Crystal & Symmetry & Theory & Bulk modulus [GPa] & experimental value \\
\hline
Zn2SeTe & Cm, #8 & PET-OMat-S (machine-learned potential) & 47 & - \\
intermetallic FePt2Ag & P4/mmm, #123 & PET-OMat-S (machine-learned potential) & 151 & - \\
intermetallic V5In & Cmmm, #65 & PET-MAD-S 1.6 (machine-learned potential) & 156 & - \\
Zn2Cd2SeTe3 & P-4m2, #115 & Stillinger-Weber (force field) & 52 & - \\
indium silver selenide (InAgSe2) & P-42_1m, #113 & PBEsol & 55 & InAgSe2 (chalcopyrite, I-42d): bulk modulus 42 GPa \\
intermetallic Mg2GdCu & I4/mmm, #139 & MACE-MPA-0 (machine-learned potential) & 48 & - \\
RhCuAl4 & C2/m & MACE-MPA-0 (machine-learned potential) & 133 & - \\
lithium cobalt chromium oxide (Li2CoCrO4) & C2/m, #12 & PET-OMat-S (machine-learned potential) & 129 & - \\